1. Ti2PtAl3 in R-3m: HSE06 (remark: doubtful: a missing or small moment may come from starting with too little spin, or none) average DOS within approximately ±0.2 eV of the Fermi level 0.539 states/eV per atom
2. CaZn3Se4 in R3m: PBEsol cell volume per atom 25 Å³/atom
3. tetragonal Ga$_2$CuLiSe$_4$ in No. 121: OFR2 calculated VBM–CBM gap 0.7 eV
4. tetragonal In$_5$LiCa in No. 123, in the CaZnIn$_5$ lattice: vdW-DF average DOS within approximately ±0.2 eV of the Fermi level 0.488 states/eV per atom
5. Rb2LiBi in Cmcm, +2% biaxial strain in the (001) plane: HSE06 cell volume per atom 43 Å³/atom
6. Ni3Au3Ag2 in Fmm2: PBEsol cell volume per atom 15 Å³/atom
7. LaGe in Pnma, on the lattice of ZrGe: HSE06 average DOS within approximately ±0.2 eV of the Fermi level 0.571 states/eV per atom
8. NiZrO3 in R-3, +1.5% biaxial strain in the (10-10) plane, other dimensions held: HSE06 lowest optical-branch frequency at the BZ center (negative for an imaginary mode) 158.3 cm-1